Calculated properties

As4 Ca3 Co4 in I4̄3m, #217 by r2SCAN -> compression modulus 95 GPa
Ga2 S4 Sr1 in Fddd, #70 by r2SCAN -> energy separation ΔE to the next valence band 0.00 eV
Al2 Br6 I2 Ti1 in C2/m, #12 by r²SCAN+U+rVV10 shifted to the HSE06 gap -> n(0) 1.86, ε_inf 3.47, refractive index at 589 nm 1.91, double refraction at long wavelengths 0.120, birefringence at a wavelength of 589 nm 0.141, Abbe number Vd 26
La2 Li1 S5 Sc1 in Cmc2₁, #36 by r²SCAN shifted to the HSE06 gap -> n(0) 2.61, ε_inf 6.81, refractive index at 589 nm 2.86, double refraction at long wavelengths 0.132, birefringence at a wavelength of 589 nm 0.160, direct optical absorption onset E_onset at 1 μm⁻¹ 2.11 eV
Mn3 O6 Rb1 in C2/m, #12 by r²SCAN+U -> hole mass along the b-axis 14 m_0, mh* along a 26 m_0
Os1 Sc3 Zn2 in Cmmm, #65 by r2SCAN -> plasma frequency 3.36 eV, root-mean-square Fermi velocity 4.37 ×10⁵ m/s, resistivity–mean free path product (ρλ) 20.6 ×10⁻¹⁶ Ω m², minimum plasma frequency 2.53 eV, largest intraband plasma frequency 4.00 eV, ρ0λ along the best axis 16.1 ×10⁻¹⁶ Ω m²
Au6ZnAl2 in Fmmm by r2SCAN -> average net Bader charge per Au atom -0.77 e, average net Bader charge per Zn atom 0.64 e, average net Bader charge per Al atom 2.00 e
Al3 Pd1 Sr1 in I4mm, #107 by r2SCAN -> interband imaginary permittivity ε″ at 3 eV 9.5, interband imaginary permittivity ε″ at 5 eV 4.6
Hg2 K2 S1 Te2 in C2/m, #12 by r²SCAN+rVV10 -> theoretical minimum direct band gap with spin-orbit coupling 1.00 eV
La5Ni2In4 in Pbam by r2SCAN -> Ni–In nearest-neighbor distance 2.86 Å, La–Ni nearest-neighbor distance 2.91 Å, La–In nearest-neighbor distance 3.35 Å
Co3 Ir3 Ti2 in Pmmm, #47 by r2SCAN -> G-modulus 127 GPa, Young's modulus 318 GPa, Poisson ratio (ν) 0.26, crystallographic density Dx 13.4 g/cc, bulk modulus 218 GPa, universal anisotropy index A^U 0.74
Ag6 Pd5 Pt1 in Immm, #71 by r2SCAN -> density of states at the Fermi level 0.35 per eV per atom
Ba3 C4 N8 Na2 in P2₁/c, #14 by r2SCAN -> enthalpy of formation -0.9 eV per atom
Be1 Sb2 Si1 in I4̄2d, #122 by r²SCAN+rVV10 -> theoretical bandgap 0.6 eV
K₃CmSb₂O₆ in P3̄m1, #164 by r2SCAN -> magnitude of the Cm spin magnetic moment with spin-orbit coupling 6.19 Bohr magnetons
As1 N1 Zr3 in Cmcm, #63 by r2SCAN -> reflectance at a wavelength of 450 nm 49 %, reflectance at a wavelength of 550 nm 55 %, reflectance at a wavelength of 633 nm 56 %, reflectance at a wavelength of 650 nm 56 %
UBr3F in C2/m by r²SCAN+rVV10 -> in-plane hole mass 11 m_0, hole DOS effective mass 7.4 m_0, effective valence band density of states (300 K) 5.1e+20 per cm³, spacing between the uppermost valence band and the next one of like spin 0.00 eV, absolute energy difference between the majority- and minority-spin VBMs 1.16 eV
I2 La2 Pb1 in P3̄m1, #164 by r²SCAN+rVV10 -> ab-plane effective electron mass 0.30 m_0, me* along c 0.81 m_0
Cu2 S4 Ti1 Zn1 in I4̄2m, #121 by r2SCAN -> average net Bader charge per Cu atom 0.57 e, average net Bader charge per Zn atom 0.97 e, average net Bader charge per Ti atom 1.78 e, average net Bader charge per S atom -0.97 e
Au3 Ca2 Sn2 in R3̄m, #166 by r2SCAN -> number of 5d electrons per gold atom in filled states 9.7, normalized first moment of the occupied Au 5d projected density of states about EF -4.75 eV, number of 5s electrons per tin atom in filled states 1.7, normalized first moment of the occupied Sn 5s projected density of states about EF -7.49 eV, number of 5p electrons per tin atom in filled states 3.4, normalized first moment of the occupied Sn 5p projected density of states about EF -2.81 eV
Ac2 Pt1 Zn3 in Pmm2, #25 by r2SCAN -> average net Bader charge per Ac atom 1.60 e, average net Bader charge per Pt atom -1.61 e, average net Bader charge per Zn atom -0.53 e
As6 Hf2 Sr3 Zr1 in C2/m, #12 by r2SCAN -> elastic modulus c44 61.6 GPa, elastic modulus c55 61.3 GPa, elastic modulus c66 50.0 GPa, elastic modulus c15 -20.7 GPa, elastic modulus c25 20.7 GPa, elastic modulus c35 0.1 GPa
FeNi4Cu in Pmmm by r2SCAN -> Ni–Cu nearest-neighbor distance 2.48 Å, first-neighbor distance r(Ni–Ni) 2.48 Å, Fe–Ni nearest-neighbor distance 2.49 Å
Ge3 La1 Ni1 in Cmmm, #65 by r2SCAN -> density of states at the Fermi level 0.29 per eV per atom
Na1 Pt2 Se3 in P6₃mc, #186 by r²SCAN shifted to the HSE06 gap -> theoretical onset energy in excess of the band gap Eg 0.12 eV, direct optical absorption onset E_onset at 10 μm⁻¹ 1.94 eV, coefficient of direct absorption for 589 nm light 30 per μm, ideal solar cell efficiency η (thickness L = 0.5 μm, direct absorption) 25.8 %
HfF₄·3H₂O in P2₁/c, #14 by r²SCAN+rVV10 shifted to the HSE06 gap -> n(0) 1.50, ε_inf 2.25, refractive index at 589 nm 1.51, double refraction at long wavelengths 0.052, birefringence at a wavelength of 589 nm 0.054, Abbe number Vd 92
Br6 Cr1 In2 Li1 in P2₁/c, #14 by r²SCAN+U+rVV10 -> average net Bader charge per Li atom 0.91 e, average net Bader charge per In atom 0.77 e, average net Bader charge per Cr atom 1.51 e, average net Bader charge per Br atom -0.66 e
Pd1 Rb2 Rh2 S4 in Fmmm, #69 by r2SCAN -> number of 4p electrons per rubidium atom in filled states 6.0, rubidium 4p band centre (filled states only, valence band top at zero) -11.55 eV, number of 4d electrons per palladium atom in filled states 8.9, palladium 4d band centre (filled states only, valence band top at zero) -3.24 eV, number of 4d electrons per rhodium atom in filled states 8.0, rhodium 4d band centre (filled states only, valence band top at zero) -2.42 eV
C4H12Cu3Mo2N2O10 in P-1 by r²SCAN+U+rVV10 -> effective mass of holes at an angle of 10° to [110] 4.9 m_0, effective mass of holes at an angle of 7° to [11̄0] 7.4 m_0, hole mass 2° off the c-axis 28 m_0
N1 S3 Sc4 in Cmmm, #65 by r2SCAN -> Sc-3d N(EF) per eV per Sc atom 0.65, N-2p N(EF) per eV per N atom 0.042, S-3p N(EF) per eV per S atom 0.062
Ba1 Cl1 O2 Sb1 in Cmcm, #63 by r2SCAN -> electric field gradient Vzz at Cl 0.51 ×10²¹ V/m², EFG asymmetry parameter η at the Cl site 0.40, unsigned quadrupole coupling constant (QCC) of Cl 0.998 MHz, position of the highest-frequency peak in the chlorine NQR spectrum 0.512 MHz
La1 N4 Re1 Sr1 in P2₁/m, #11 by r²SCAN shifted to the HSE06 gap -> direct optical absorption onset E_onset at 1 μm⁻¹ 3.44 eV, theoretical onset energy in excess of the band gap Eg 0.14 eV, direct optical absorption onset E_onset at 10 μm⁻¹ 3.86 eV, coefficient of direct absorption for 589 nm light 0.00 per μm, ideal solar cell efficiency η (thickness L = 0.5 μm, direct absorption) 1.6 %